DFT results

According to HSE06, a molybdenum-on-aluminum substitution (Mo_Al) in α-aluminum(III) oxide (R3̄c) (charge +2, spin 1/2, about C1 symmetry, nucleus: Al with 6 O at 1.83 to 2.00 Å, 3.58 Å from the atom with the most spin) has a quadrupole coupling eQVzz/h of ²⁷Al of 3.22 MHz, a field-gradient asymmetry η of 0.28, a net spin on the atom (in its Voronoi cell) of 0.005 electrons, a net s spin on the atom (in its PAW sphere) of 0.001 electrons, a net p spin on the atom (in its PAW sphere) of 0.002 electrons and a net d spin on the atom (in its PAW sphere) of 0.001 electrons. According to r²SCAN on HSE06 geometries, the gallium–vacancy complex (Ga_Al–V_N) in aluminium nitride (charge +2, spin 1/2, about Cs symmetry, nucleus: Al with 3 N at 1.82 Å, 3.63 Å from the atom with the most spin) has a quadrupole coupling eQVzz/h of ²⁷Al of 27.0 MHz and a net spin on the atom (in its Voronoi cell) of 0.058 electrons.